## amorphous In-Ga-O (In:Ga = 1:2) containing one interstitial O2 molecule, located by a void, where at net charge 0 it sits as triplet molecular O2, one end forming a 2.61 Å In–O bond and the other O free of metal bonds
HISS results
remark: a learned potential made the glass; not checked against measurements, and a related check on crystals missed; one site in one model
(0/2-) CTL below the CBM: 1.19 eV
(0/-) CTL below the CBM: 1.23 eV
(-/2-) CTL below the CBM: 1.15 eV